Calculations on Al at the Si position adjacent to a F interstitial (Al_Si–F_i) in 4H-silicon carbide (space group P6_3mc) (4H polytype, charge -1, spin 1/2, on the hexagonal site of Si, about C1 symmetry, nucleus: F with 1 Al at 1.77 Å and 1 Si at 1.83 Å, part of the defect, 2.21 Å from the atom with the most spin) with r2SCAN on HSE06 geometries (remark: this charge is never the stable one) yield a spin density integrated over the atom's Voronoi cell of 0.064 electrons.
With HSE06, we obtain for an O vacancy adjacent to an Y vacancy (V_O–V_Y) in cubic yttria (space group Ia-3) (charge -2, spin 1/2, on the Y site with 6 O at a mean 2.28 Å, about C1 symmetry, nucleus: Y with 5 O at 2.20 to 2.35 Å, with the most spin) a spin density integrated over the atom's Voronoi cell of 0.282 electrons, a l = 0 projected spin population in the atom's PAW sphere of 0.020 electrons, an integrated p spin density inside the atomic PAW sphere of 0.041 electrons, a d-projected spin magnetization within the atom's PAW sphere of 0.075 electrons and a f component of the site's PAW-sphere spin magnetisation of 0.002 electrons.
With r2SCAN on HSE06 geometries, we obtain for Hg on a lattice site (Hg_C) in diamond (carbon) (charge 0, spin 1, about C2v symmetry, nucleus: C with 4 C at 1.50 to 1.57 Å, 1.5 Å from the atom with the most spin, mean of 2 alike) a spin density integrated over the atom's Voronoi cell of 0.005 electrons.
Calculations on Cu at the Zn position adjacent to S at the O position (Cu_Zn–S_O) in wurtzite zinc oxide (space group P6_3mc) (charge +1, spin 1, about Cs symmetry, nucleus: Cu with 3 O at 1.88 to 1.90 Å and 1 S at 2.24 Å, part of the defect and with the most spin) with PBEsol on HSE06 geometries (remark: another electronic state than HSE06's) yield a spin density integrated over the atom's Voronoi cell of 0.699 electrons.